DFT results

RPBE//rev-vdW-DF2 gives the reaction Ru(tmm)(CO)3* → Ru(CO)3* + tmm* on Al/Ru-terminated RuAl(110) (tmm: trimethylenemethane) (remark: DFT didn't follow the whole path) a saddle-point energy with respect to the gaseous reactant of -0.58 eV.

ωB97X-D3(BJ) predicts that the gas-phase reaction Ni(acac)2 + SiH2Cl2 → Ni(SiHCl2)(acac) + Hacac (Hacac: acetylacetone (enol), acac: acetylacetonate) (remark: a ground state's spin is unsure) has a length of the first reactant's nickel–oxygen bond undergoing reaction of 1.93 Å, a MBO of the reacting Ni–O bond in reactant 1 of 1.03 and a Ni Hirshfeld charge (first reactant) of 0.42 e.

RPBE on r²SCAN geometries gives vacancy-mediated migration of Os in RhSi (space group No. 62) (Rh-site species + V_Rh pair, cell setting b < a < c, chemical-potential range cut off by elemental precipitation or spontaneous vacancies, stability against other compounds not imposed) (remark: the same calculation in r2SCAN missed its lab check; diffusion in real samples may be far faster) an activation energy of diffusion with equilibrium vacancies, Rh-rich of 5.53 eV and an activation energy of diffusion with equilibrium vacancies, Si-rich of 3.95 eV.

ωB97M-V/C-PCM//B3LYP-D4 with no outer waters and a literature proton hydration energy gives the aqueous half-reaction [SnCl2(H2O)4]²⁺ + 2 e⁻ ⇌ [SnCl2(H2O)] + 3 H2O (remark: the same calculation in ωB97M-V/SMD missed its lab check) a standard reduction potential vs. SHE of 1.28 V.

DFT (r2SCAN) predicts that an O atom (bonded to 1 In and 2 Ga; to 3 Ga without the defect; 3.05 Å from the defect) at an O vacancy (charge +2; the missing O was bonded to 1 In and 2 Ga; nearest metals Ga at 2.1 Å, Ga at 2.4 Å, In at 2.5 Å, Ga at 3.6 Å and Ga at 3.6 Å) in indium gallium oxide (amorphous, 1 In per 5 Ga) (remark: such values missed their lab check; a learned potential made the glass; includes a lasting rearrangement of the glass; the sign means little, as η is near 1) has a ¹⁷O QCC (C_Q) of -5.40 MHz and a quadrupolar asymmetry of 0.97.

optB88-vdW//rev-vdW-DF2 predicts that the reaction Al(CH3CH(CH2)CH3)2(EtCp)* → Al(CH3CH(CH2)CH3)(EtCp)* + CH3CH(CH2)CH3* on Al-terminated Ni2Al3(10-11) (remark: the same calculation in rev-vdW-DF2 missed its lab check; the barrier may be too low, as DFT didn't follow the whole path) has a saddle-point energy with respect to the gaseous reactant of -1.62 eV.

PBEsol on HSE06 geometries predicts that Al on Y's site next to N on O's site in cubic Y2O3 (space group Ia-3) (charge +2, spin 1/2, on the Y site with 6 O at a mean 2.28 Å, about C1 symmetry, nucleus: Y with 6 O at 2.19 to 2.54 Å, 3.47 Å from the atom with the most spin) has a Voronoi spin population of the atom of 0.006 electrons.

r²SCAN+rVV10 predicts that the band of the symmetric Ru-C stretch of CH bonded to two C and Ru (mixed with the skeletal bend at Ru bonded to five C and N; one mode per cell) at the reacting site after the step N-H* + Ru(EtCp)(dmpd) → N-Ru(EtCp)* + Hdmpd (dmpd = 2,4-dimethylpentadienyl) on β-Si3N4(0001) with 6.0 NH2/nm² and 6.0 NH/nm² (1.5 nm² per periodic cell) (remark: the product may have lower forms; less sure, as it couples to atoms that were held) has a weight of the assigned motion in the band of 31 %.

ωB97X-D3(BJ) gives the protonolysis reaction WO2Cl2(g) + CH3SH(g) → WO2(CH3S)Cl(g) + HCl(g) an activation entropy at 298 K and 1 bar relative to the separated reactants on the singlet surface of -165.1 J/(mol K) and a zero-point energy correction to the activation enthalpy from separated reactants (singlet pathway) of -3.9 kJ/mol.

ωB97M-V//ωB97X-D3(BJ) gives the reactant complex of the gas-phase protolysis Ta(OH)3F2 + H2O → Ta(OH)4F + HF (singlet) (remark: not checked against measurements) an enthalpy relative to the separated reactants at 298 K of -61.7 kJ/mol.

DFT (r2SCAN) gives a Te_S center in Zn4SeS3 (space group No. 215) (ordered alloy) a N_unpaired (q = +1) of 1 and a N_unpaired (q = 0) of 0.0.

HSE06 ΔSCF on r²SCAN+rVV10 geometries predicts that a C atom (in C16H41N4Ta; bonded to 2 H, N and C; one of 6 alike) of reacted Ta(NtBu)(NEt2)3 (turned into C16H41N4Ta (with H2 from the slab, on O)) on amorphous Al2O3 with 7.2 OH groups/nm² (θ = 0.45 nm⁻²) (remark: not checked against measurements; one small patch, and a learned potential made the glass; the surface is metastable, as it has a lower form; other products may be lower) has a core-level C 1s binding-energy shift (relative to C bonded to 2 H, N and C in gaseous Ta(NtBu)(NEt2)3, a mean over 6 such atoms) of 0.02 eV.

r²SCAN+rVV10 predicts that a single Cr atom adsorbed on Ti(0001) (remark: this method missed its lab check on metal adatoms) has an adatom binding energy relative to the free atom (negative = bound) of -2.904 eV.

ωB97M-V//ωB97X-D3(BJ) predicts that the protonolysis reaction SiH2IN(CH3)2(g) + HI(g) → SiHI2N(CH3)2(g) + H2(g) (remark: this method missed its lab check on activation energies) has an activation enthalpy at 298 K relative to the separated reactants on the singlet surface of 132.6 kJ/mol.

PBE0-D3(BJ) on r²SCAN+rVV10 geometries predicts that the reaction Si-O + HCl → Si-Cl + H-O of one molecule with one Si-O bond in SiO2 glass of ordinary density modelled by the bond-switching method (single typical site: bond length 1.62 Å, Si under attack with 4 O neighbors, departing O with 2 Si neighbors and a bond angle of 127°) (remark: the glass is a bond-switching model; the highest of 2 saddles) has a calculated transition-state band gap at Γ of 7.31 eV.

optB88-vdW//rev-vdW-DF2 predicts that the reaction Rh(CH2CHCHCH2)(Cp)* + O* → Rh(CH2CHCCH2)(Cp)* + OH* on Rh(111) precovered with 10.2 O per nm² (slab cell with a surface area of 1.57 nm²) (remark: the same calculation in rev-vdW-DF2 missed its lab check on clean surfaces' barriers; an adsorbate's ring lies on the surface, and has nearly left its metal; the barrier may be too high, as the path starts above the reactants' lowest state) has an activation energy Ea (reference: reactants adsorbed separately) of 1.82 eV.

RPBE on r²SCAN geometries predicts that Bi on Zr's site in amorphous Zr41Si11N48 (mean over sites) (remark: not checked against measurements; a learned potential made the glass; some hops end in hardly any well; some hops differ from the host atom's; sites were chosen for an easy hop of the host's atom) has a vacancy-hop activation energy relative to Zr self-diffusion (migration barrier difference minus binding energy) of -0.79 eV.

DD-PBE0 on HSE06 geometries gives the Cu_Zn–Na_Zn pair in wurtzite ZnO (space group No. 186) (charge -1, spin 1/2, about Cs symmetry, nucleus: Na with 4 O at 2.18 to 2.22 Å, part of the defect, 3.11 Å from the atom with the most spin) a CQ(²³Na) of -0.40 MHz and a Voronoi spin population of the atom of 0.001 electrons.

DFT (r2SCAN) predicts that an In atom (bonded to 6 O; 3.84 Å from the defect) at an O vacancy with one H 2.0 Å away (charge -1; as H on metal; the missing O was bonded to 3 In and 1 Zn; the metals nearest to the vacant site are Zn at 1.5 Å, In at 2.0 Å, In at 2.3 Å, In at 2.8 Å and In at 3.0 Å) in indium zinc oxide (amorphous, 1 In per 1 Zn) (remark: such values missed their lab check, which had only other elements; a learned potential made the glass; it may ionize in a larger cell; metals trap two of the electrons, and in HSE06 such forms are almost never as stable as charge +1) has a ¹¹⁵In nuclear quadrupole coupling constant (C_Q) of 242 MHz and a quadrupolar asymmetry of 0.58.

r²SCAN ΔSCF on r²SCAN+rVV10 geometries predicts that a C atom (bonded to 3 H and N; one of 2 alike) of intact adsorbed SiMe3(NMe2) on clean Cu(100) surface (θ = 0.99 nm⁻²) (remark: its lab check passed, but had no case like this) has an EB(C 1s) (EF = 0, calibrated to one experimental line) of 285.75 eV.

HSE06-D3(BJ)//r²SCAN+rVV10 gives the reaction GeH3SiH3(g) + H* → SiH3* + GeH4(g) (exchange with a surface group; the molecule's Si atom gives one of its own H atoms to the leaving group, and takes the surface's) at a surface Ge atom on Ge(001) surface with a 2×1 surface unit cell and H termination (in-plane supercell area 2.56 nm²) (remark: not checked against measurements; a higher saddle may lie on the way; a lower path may exist) a barrier height referenced to the adsorbed state of 2.33 eV, a TS energy vs. separated reactants of 1.76 eV, a barrier for the back reaction of the adsorbed products of 2.42 eV and an effective energy barrier including the desorption step (largest climb from any state to any later state) of 2.33 eV.

DFT (r2SCAN) gives C migration by the interstitial mechanism in Pd2Si (space group P-62m) (remark: not checked against measurements; one hop wasn't confirmed by a DFT saddle, so a barrier may be higher) a [001] migration barrier ΔE_mig without zero-point vibrational energy (ZPVE) of 1.33 eV and an energy barrier to diffusion along [001] with zero-point correction of 1.33 eV.

r²SCAN-D4/SMD//B3LYP-D4 gives the aqueous reaction Si(NH2)3(OSi(OH)3) + H2O → Si(OH)(NH2)3 + Si(OH)4 (undissociated molecules at 1 mol/L in pure water, no explicit solvent) (remark: checked against only a few measurements) a ΔG at 25 °C of 7.6 kJ/mol.

PBE0-D3(BJ) on r²SCAN+rVV10 geometries predicts that the reaction Si-Si + HCl → Si-Cl + H-Si of one molecule with one Si-Si bond in a-SiOₓ (x = 1.5, Si44O66 model) (representative site, bond length 2.31 Å, first shell of attacked Si: 1 O + 3 Si, first shell of leaving Si: 3 O + 1 Si at 105°, 111°, 116° to the bond) (remark: not checked against measurements; the glass is a bond-switching model) has a ΔE(free molecule + empty glass → pre-reaction complex) of -0.28 eV.